DFT results

Within DFT (PBE), a (111) slab of vacancy-ordered double perovskite cesium platinum iodide (thickness t = 13.0 Å) is found to have an EA of 4.6 eV. Within PBE0@PBE, a (11-20) slab of Cd1 S1 Se1 Zn1 (R3m, no. 160) (thickness t = 4.1 Å) is found to have an EA of 3.0 eV. Within hybrid DFT (HSE06), the (11-20) surface of AgCuCl2 (P3m1) (7.9 Å film) is found to have an EA of 3.7 eV. Within rSCAN, the (010) surface of In3P2Sb (Imm2) (12.9 Å film) is found to have an EA of 4.1 eV. The (110) surface of zinc-blende SiGe (F-43m) (4.0 Å film, hydrogen-capped) was studied in HSE06@PBE, where its EA equals 2.5 eV. Within DFT (PBE), a (11-20) slab of Sb2 Sr1 Zn2 (P-3m1, no. 164) (thickness t = 9.1 Å) is found to have an EA of 3.1 eV. A (010) slab of Al2 As1 N1 (Cm, no. 8) (thickness t = 8.9 Å) was studied in DFT (LDA), where its EA equals 4.0 eV. A (11-20) slab of Ag1 Br2 Cu1 (R3m, no. 160) (thickness t = 4.1 Å) was studied in DFT (PBEsol), where its EA equals 3.6 eV.